{"formula": "triclinic magnesium cadmium mercury telluride (MgCd2Hg4Te7)", "sg": "P1", "case": "Al_{Hg} (site 2 of 4), 1 of 8 replaced", "xc": "GGA-PBEsol", "remark": "doubtful", "substitution energy [eV]": 0.0}
{"formula": "TaSn4S5Se5", "sg": "Cm", "case": "sheet, 2 layers", "xc": "r2SCAN+D3(BJ)", "mean distance to the nearest neighbour [Å]": 2.574, "height between the outermost atoms [Å]": 9.526, "mean spacing of the layers [Å]": 6.093}